1. O⁺ elimination from IO2⁺ in vacuum to yield IO: ωB97M-V//ωB97X-D3(BJ) (remark: not checked against measurements; spin-contaminated) 0 K dissociation energy 5.98 eV